With DFT-PBEsol, we obtain for the (100) surface of BaSrRuO4 (space group I4mm) (7.8 Å film) a nearest-neighbor distance averaged over all atoms of 2.141 angstrom, an extent of the slab's atomic coordinates along the surface normal of 6.339 angstrom and a minimum interatomic distance of 1.895 angstrom.

With DFT (LDA), we obtain for a (10-10) slab of rhombohedral YTaC2 (space group #166) (5.6 Å film) a nearest-neighbor distance averaged over all atoms of 2.089 angstrom, an extent of the slab's atomic coordinates along the surface normal of 4.656 angstrom and a minimum interatomic distance of 1.937 angstrom.

With DFT-PBEsol, we obtain for the (010) surface of Li2MnO2F (space group Cc) (13.1 Å film) a nearest-neighbor distance averaged over all atoms of 1.909 angstrom, an extent of the slab's atomic coordinates along the surface normal of 11.59 angstrom and a minimum interatomic distance of 1.736 angstrom.

Calculations on a (101) slab of tetragonal Mo2Co (space group #140) (3.7 Å film) with DFT-PBEsol yield a nearest-neighbor distance averaged over all atoms of 2.360 angstrom, an extent of the slab's atomic coordinates along the surface normal of 2.021 angstrom and a minimum interatomic distance of 2.303 angstrom.

With DFT (LDA), we obtain for the (110) surface of TaMnIrAl (space group F-43m) (8.5 Å film) (remark: doubtful) a nearest-neighbor distance averaged over all atoms of 2.528 angstrom, an extent of the slab's atomic coordinates along the surface normal of 6.668 angstrom and a minimum interatomic distance of 2.456 angstrom.

With DFT-PBE, we obtain for the (10-10) surface of L11 PtCu (space group R-3m) (6.3 Å film) a nearest-neighbor distance averaged over all atoms of 2.590 angstrom, an extent of the slab's atomic coordinates along the surface normal of 5.295 angstrom and a minimum interatomic distance of 2.543 angstrom.

With DFT-PBE, we obtain for the (100) surface of tetragonal SrHfO3 (space group I4/mcm) (8.7 Å film) a nearest-neighbor distance averaged over all atoms of 2.122 angstrom, an extent of the slab's atomic coordinates along the surface normal of 7.733 angstrom and a minimum interatomic distance of 1.934 angstrom.

Calculations on a (110) slab of tetragonal Fe2CoNi (space group #123) (7.2 Å film) with DFT-PBE yield a nearest-neighbor distance averaged over all atoms of 2.457 angstrom, an extent of the slab's atomic coordinates along the surface normal of 5.451 angstrom and a minimum interatomic distance of 2.437 angstrom.